DFT results

Task: estimate the r²SCAN+U result for monoclinic K3AgCo2F9 [C2/m].
Answer: mean electron effective mass 1.20 electron masses

Task: estimate the r²SCAN+rVV10 result for hexagonal WMoSe4 [P-6m2].
Answer: mean electron effective mass 0.72 electron masses

Task: estimate the r2SCAN result for cubic Na2PdH6 [Fm-3m].
Answer: mean electron effective mass 0.44 electron masses

Q: What does r²SCAN+U give for Co2CrV3(PO4)6 [P1]?
A: The mean electron effective mass is 22.00 electron masses.

Q: What does r²SCAN+rVV10 give for orthorhombic CH2O2·HF [Pnma]?
A: The mean electron effective mass is 6.70 electron masses.

Task: estimate the r²SCAN+rVV10 result for rhombohedral MgCdSeS [R3m].
Answer: mean electron effective mass 0.19 electron masses

Q: What does r²SCAN+rVV10 give for PbSe [P63/mmc]?
A: The mean electron effective mass is 0.15 electron masses.
When PbSe (Fm-3m) is measured, the electron mass is 0.3 m_e (density-of-states).

Q: What does r²SCAN+U give for Rb2Ni2TeO6 [C2/m]?
A: The mean electron effective mass is 0.48 electron masses.

Task: estimate the r²SCAN+U result for rhombohedral Na4Sc3CrO8 [R-3m].
Answer: mean electron effective mass 2.10 electron masses

Q: What does r²SCAN+rVV10 give for C11H20N2O [P21]?
A: The mean electron effective mass is 2.00 electron masses.

Task: estimate the r²SCAN+rVV10 result for orthorhombic Ag2SnTeS2 [Cmc2_1].
Answer: mean electron effective mass 0.11 electron masses

Q: What does r²SCAN+U give for tetragonal CaMg6VO8 [P4/mmm]?
A: The mean electron effective mass is 0.37 electron masses.